Calculated properties

With scalar-relativistic r2SCAN, we obtain for an isolated neutral P–Zn atom pair (state: lowest found, ratio: interaction energy / unscreened nuclear repulsion energy) (remark: not checked against measurements) a screening function (0.2 Å apart) of 0.264, a screening function (0.25 Å apart) of 0.207, a screening function (0.3 Å apart) of 0.162, a screening function (0.35 Å apart) of 0.127, a screening function (0.4 Å apart) of 0.101 and a screening function (0.45 Å apart) of 0.0818.
With r2SCAN-D4/SMD//B3LYP-D4, we obtain for Si–O scission by HF(aq) in SiF3-OPO(OH)2 (PSG cluster model) (associative alternative to the lowest reaction path identified, at 1 M etchant with 3 more explicit waters) (remark: this method missed its lab check; rough, as a constrained structure stands in for a saddle; a structure keeps a stray imaginary mode) a Gibbs energy barrier at 25 °C (largest rise from the reactants or any minimum reached first) of 36.4 kJ/mol.
With harmonic transition-state theory on optB88-vdW//rev-vdW-DF2, we obtain for the reaction Ir(EtCp)(CO)2* + O* → Ir(EtCp)(CO)* + CO2* on Ir(111) (remark: the same calculation in rev-vdW-DF2 missed its lab check on barriers; only an estimate, as no saddle converged) a log10 of the forward rate constant in s⁻¹ (200 °C, per site at unit coverages) of 7.2, a log10 of the forward rate constant in s⁻¹ (300 °C, per site at unit coverages) of 8.4, a log10 of the forward rate constant in s⁻¹ (400 °C, per site at unit coverages) of 9.3 and a log10 of the backward rate constant in s⁻¹ (300 °C, per site at unit coverages) of 7.3.
With RPBE//r2SCAN+rVV10, we obtain for the reaction Al* + F* + H2(g) → AlH* + HF(g) at a top Al atom (originally bonded to 5 F) on α-AlF3(11-20) (A = 1.39 nm² per surface cell) (remark: not checked against measurements) a reaction energy of the ligand's uptake of 1.50 eV.
Calculations on a free-standing (101) slab of polar orthorhombic (Pca21) Hf0.5Zr0.5O2 with 12 cation layers (polar axis along c, alternating Hf and Zr planes, 3 H2O adsorbed on each surface and 1 H⁺ transferred from the positive to the negative surface per 37 Å² cell) with r2SCAN+rVV10 (remark: not checked against measurements) yield a change from the bulk in the spacing between cation layers 1 and 2 (counted from the polarization's positive face) of -9.7 %, a change from the bulk in the spacing between cation layers 2 and 3 (counted from the polarization's positive face) of 4.8 %, a change from the bulk in the spacing between cation layers 3 and 4 (counted from the polarization's positive face) of -2.1 %, a change from the bulk in the spacing between cation layers 4 and 5 (counted from the polarization's positive face) of 0.3 %, a change from the bulk in the spacing between cation layers 5 and 6 (counted from the polarization's positive face) of -0.2 % and a change from the bulk in the spacing between cation layers 6 and 7 (counted from the polarization's positive face) of -0.1 %.
With RPBE ΔSCF on r2SCAN+rVV10 geometries, we obtain for a Mo atom (bonded to 6 F, and to Ti of the surface) of intact adsorbed MoF6 on (111) surface of TiN with a full oxygen overlayer where the next nitrogen layer would lie and hydrogen on every third oxygen atom (surface concentration Γ = 1.08 nm⁻²) (remark: its lab check passed, but had no case like this; an idealized termination; may be in another magnetic state; its calibration, in a metal, may not carry over; a bond of the surface opens; less sure for a transition metal in a compound) a core-level Mo 3d5/2 binding energy (from the Fermi level, calibrated to one measured line) of 229.51 eV.
With r2SCAN+rVV10//rev-vdW-DF2, we obtain for Ti(CH3C(CH3)O) adsorbed on Si-terminated C49-TiSi2(021) (axes a < c < b) (remark: the same calculation in rev-vdW-DF2 missed its lab check) a formation energy (against Ti(s), CH4(g), H2O(g) and H2(g)) of 0.31 eV.
With DFT-r2SCAN, we obtain for polar o-HfO2 with 3.12% of the cations replaced by Sr and 1.56% of the O sites left vacant as compensation (0 GPa, one Hf31SrO63 quasirandom supercell, spatially uniform +P to −P switching, tetragonal pathway) (remark: not checked against measurements) a switching barrier of 75.0 meV per formula unit, an energy of the reversed state relative to the start, with the dopants left in place of 28.1 meV per formula unit and a spontaneous polarization (half the charge switched along c) of 47.4 μC/cm².